1. substitutional Y on the Hf site with a paired O vacancy at the 180° domain boundary on the (100) plane in polar Pca2₁ HfO2, with the tetragonal pattern reversed and the polar layers in register, charge +1, defect at (0, 0, 0) and (0.25, -0.25, 0.25) of the non-polar parent's cell, 3-fold O site, one defect per 51 Å² of wall: PBEsol on r²SCAN+rVV10 geometries (remark: not checked against measurements; the defect changes its form as the wall passes; uncorrected for its images' field, which can attract the wall) abs(E_domain 1 − E_domain 2) of the defect 0.015 eV
2. AlV2C MAX phase (No. 194): DFT-r2SCAN (remark: not checked against measurements) square of the intraband plasma energy along the a axis 22.8 eV², cc component of the squared intraband plasma frequency, (ħω_p,cc)² 5.18 eV²
3. alpha-Al2O3 (No. 167), As at the O position: DD-RSH-CAM d_min(As–O), q = +5 1.69 Å, off-center displacement of As (charge state +5) 1.19 Å, d_min(As–O), q = +3 1.78 Å, off-center displacement of As (charge state +3) 1.21 Å, d_min(As–O), q = +1 1.94 Å, off-center displacement of As (charge state +1) 0.68 Å
4. Ta (No. 229), O interstitial, most stable position, O coordination: 6 Ta, O source: O2(g): RPBE on rescaled r²SCAN geometries (remark: the same calculation in r2SCAN missed its lab check on heats of solution) energy of solution ΔE_sol (ZPE not included) -3.27 eV, E_sol incl. r2SCAN ZPE -3.24 eV
5. bare W(110), reaction Hf(NMe2)4 → C8H23HfN4* + H* (by C-H scission; Hf(NMe2)4 = tetrakis(dimethylamido)hafnium) at a full inhibitor layer of methanesulfonic acid (bound by MeSO3H → CH3SO3* + ½ H2; 6.1 per nm²), less one molecule per cell,, 1.48 nm² cell, gas at 10 Pa: transition-state theory on optB88-vdW//r²SCAN+rVV10 (remark: not checked against measurements; a lower path may exist; a product has no bond to the surface, and might desorb; an unconfirmed saddle; assumes that the H is carried off; its electronic state is in doubt; the inhibitors move aside, over an unknown barrier; with estimated vibrations) log10 of the net rate per site in s⁻¹ at 150 °C, ignoring competing reactions -14.2, log10 of the net rate per site in s⁻¹ at 250 °C, ignoring competing reactions -12.8, log10 of the net rate per site in s⁻¹ at 350 °C, ignoring competing reactions -11.8
6. loss of one H atom from adsorbed HCHO to the surface, forming HCO* and H*, on Si-terminated MoSi2(112) in the tetragonal phase: optB88-vdW//rev-vdW-DF2 (remark: not checked against measurements) ΔE_rxn (species adsorbed separately) 0.25 eV
7. t-ZrO2, Si at the O position: DFT-r2SCAN (remark: a lower state may be missing) unpaired-electron count n_unp at a net charge of -2 0.0
8. IrSi (No. 62), random distribution of Ir on the Si sublattice, concentration 24% on the silicon sublattice, 12.0 per 100 sites overall, frozen ions, orientationally averaged: PBEsol + Kubo-Greenwood (remark: not checked against measurements; part may come from the host's own distortion; many defects may have changed form on relaxing; a cell changed shape, which a film might not allow) residual (zero-temperature) resistivity 202 μΩ cm, concentration-normalised residual resistivity of the defects 17 μΩ cm per % of sites
9. glassy Ga2O3, O atom (bonded to 3 Ga; 3.95 Å from the defect) at interstitial H (charge -1; as a hydroxyl; nearest metals Ga at 2.5 Å, Ga at 2.6 Å, Ga at 2.6 Å, Ga at 2.7 Å and Ga at 3.0 Å): DFT-r2SCAN (remark: such values missed their lab check; a learned potential made the glass; metals trap two of the electrons, and in HSE06 such forms are almost never as stable as charge +1) ¹⁷O quadrupolar coupling constant C_Q 5.47 MHz, EFG asymmetry parameter η 0.47
10. aqueous cleavage of the Si-C bond of Si(OH)3-CH2OH (a cluster model of a low-k film, as made or after a plasma) by HF, associative pathway, 3 additional explicit waters, etchant concentration 1 mol/L: ωB97M-V/SMD//B3LYP-D4 (remark: this method missed its lab check) electronic energy of the pre-reaction complex with respect to the separated reactants -39.1 kJ mol⁻¹, E_elec rel. to isolated reactants (TS1, Si-F formation, 3 × H transfer) 5.4 kJ mol⁻¹, electronic energy change on forming the intermediate adduct from the isolated reactants -53.2 kJ mol⁻¹, electronic energy change from the separated reactants to the second transition state, in which the Si–C bond is cleaved and 4 H transfers take place 94.4 kJ mol⁻¹, electronic energy of the post-reaction complex with respect to the separated reactants -177.6 kJ mol⁻¹
11. InGaZnO4 (amorphous, quench rate = 270 K/ps), Ga atom (bonded to 4 O; 3.23 Å from the defect) at interstitial H (charge -1; as H on metal; nearest metals Zn at 1.6 Å, In at 1.9 Å, Zn at 2.9 Å, In at 3.1 Å and Ga at 3.2 Å): DFT-r2SCAN (remark: such values missed their lab check; a learned potential made the glass; usually not the lowest form at this charge) ⁷¹Ga quadrupolar coupling constant C_Q 18.0 MHz, EFG asymmetry parameter η 0.35
12. I in place of one Si atom 4.5 Å below the Si-terminated CoSi2(111) surface: r²SCAN+rVV10 on rescaled rev-vdW-DF2 geometries (remark: the same calculation in rev-vdW-DF2 missed its lab check on pure metals; the thin clean slab is slightly more stable with its upper planes slid) E_sub (I from HI(g) − ½H2(g), Si to Si(s)) 3.81 eV, energy of segregation from the corresponding site 6.1 Å deep to this site (negative if favorable) 0.01 eV
13. electron-impact ion-pair formation from gas-phase WO2(NH2)2 yielding WO2(NH2)⁺ and NH2⁻: ωB97M-V//ωB97X-D3(BJ) (remark: not checked against measurements) thermochemical threshold at 0 K 12.38 eV
14. gas-phase reaction W(iPr)Cl5 → WCl5 + iPr: PBE0-D3(BJ) W-C bond distance to the departing ligand in the reactant complex 2.178 Å, summed Wiberg-Mayer bond order to the departing ligand 0.80, relaxed bond stiffness (inverse compliance) of the bond being cleaved 137 N/m, q_Bader(leaving ligand) in the reactant -0.10 e, unrelaxed electronic dissociation energy 216 kJ mol⁻¹
15. Si–N bond cleavage by aqueous HF2⁻ in the silicon nitride cluster model Si(OH)3-NHSiH3, associative pathway, 3 additional explicit waters, etchant concentration 1 mol/L: PBE0-D3(BJ)/SMD//B3LYP-D4 (remark: this method missed its lab check) Gibbs free energy of the product complex relative to the separated reactants at 25 °C -36.4 kJ mol⁻¹
16. the Si vacancy on Pd/Si-terminated Fe2P-type Pd2Si(11-21), top atoms shifted to the lowest form found in the cut's own cell: RPBE (remark: the same calculation in r2SCAN missed its lab check on pure metals' adatoms; a lower path may exist; may depend on the cell's size; the crystal distorts easily, so it may depend on the cell) migration barrier parallel to [11-2] 2.05 eV, sum of formation and migration energies for diffusion along [11-2], stoichiometric composition at 300 °C 2.74 eV
17. clean (100) surface of silicon with p(2×2) ordering of buckled dimers, O atom (bonded to C; 4.2 Å above the adsorbate-free surface's top heavy atom; one of 3 alike) of intact adsorbed Mo(CO)6, coverage = 0.85/nm2: HSE06 ΔSCF on r²SCAN+rVV10 geometries (remark: its lab check passed, but had no case like this; at best metastable, as a reacted form is lower; less sure, as electrons probably drifted into a level that the hole pulls down) O 1s binding energy (referenced to the vacuum level of the adsorbate-free surface, calibrated to one measured line) 538.67 eV
18. 4H-SiC, Co at the Si position, Wyckoff 2b site with 4 C neighbours, mean distance 1.89 Å, under the most favourable growth conditions, Δμ_Co = -0.4 eV and Δμ_Si = -0.59 eV relative to the elemental phases: r²SCAN with HSE06 band edges (remark: an unsure finite-size correction; not checked against measurements) ΔEf(q = -3) with the Fermi energy at the VBM 11.93 eV
19. amorphous oxide of Ga and Zn in the atomic ratio 2:1, Ga atom (neighbours O at 1.82, 1.88 and 1.94 Å; H at 1.58 Å; nearest metal Zn at 2.88 Å; 1.58 Å from the defect) at interstitial H (charge -1; as H on metal; nearest metals Ga at 1.6 Å, Ga at 1.9 Å, Ga at 2.6 Å, Zn at 2.7 Å and Zn at 3.2 Å): LAK ΔSCF on r²SCAN geometries (remark: not checked against measurements; a learned potential made the glass; usually not the lowest form at this charge; without the cell's charged background, about 0.2 eV higher per unit of positive charge) Ga 2p binding energy relative to the average for gallium in the defect-free film 0.22 eV
20. surface decomposition of CF2CCHC(CF2)OH* to CF2CCHC(CF2)O* + H* on the Al termination of θ-CuAl2(001): harmonic transition-state theory on rev-vdW-DF2 (remark: this method missed its lab check on barriers) base-10 logarithm of the forward reaction rate constant in s⁻¹ at 200 °C 6.1, base-10 logarithm of the forward reaction rate constant in s⁻¹ at 300 °C 7.4, base-10 logarithm of the forward reaction rate constant in s⁻¹ at 400 °C 8.2, log10 of the reverse rate constant in s⁻¹ at 300 °C, per site at unit coverages -0.8, log10 of the reaction probability per gas-surface collision at 300 °C 0.0
21. C2H6 on the Al-terminated (110) surface of Al3Ti: detailed balance with unit sticking on rev-vdW-DF2 (remark: this method missed its lab check on binding energies) log10 k_des (s⁻¹) at 200 °C 11.9, log10 k_des (s⁻¹) at 300 °C 12.1, log10 k_des (s⁻¹) at 400 °C 12.2
22. bare Cu(111), tetrakis(dimethylamido)hafnium adsorbed on a full inhibitor layer of CF3COOH (bound by CF3COOH → C2O2F3* + ½ H2; 6.1 per nm²), 1.48 nm² cell: transition-state theory on r²SCAN+rVV10 (remark: not checked against measurements; the adsorbed precursor is ionized, so this holds only at about one per cell; with estimated vibrations) Arrhenius activation energy for molecular desorption (250 °C) 0.89 eV, log10 of the prefactor of molecular desorption in s⁻¹ at 250 °C 19.1, log10 of the molecular desorption rate constant in s⁻¹ at 150 °C 8.4, log10 of the molecular desorption rate constant in s⁻¹ at 250 °C 10.5, log10 of the molecular desorption rate constant in s⁻¹ at 350 °C 11.9
23. gas-phase reaction CH3CH2SH + Si(O)(OSiH3)2 → Si(OH)(OSiH3)2(SCH2CH3), second reactant: a molecular model of a silanone, which is an Si=O; surface modeled: silica: ωB97X-D3(BJ) r(H–S) of the reacting bond in the first reactant 1.34 Å, BO_Mayer(H–S) of the reacting bond in reactant 1 0.97
24. bare NiSi (010) substrate (Pnma axes, b < a, c), Cl atom (in BCl2; bonded to B) of reacted BCl3 (split into BCl2 (on Ni and Si) and Cl (on Si)), coverage = 0.89/nm2: RPBE ΔSCF on r²SCAN+rVV10 geometries (remark: its lab check passed, but had no case like this; the thin slab distorts; the surface is metastable, as it has a lower form; other products may be lower) Cl 2p3/2 core-level binding energy relative to EF (calibrated against one experimental peak) 198.54 eV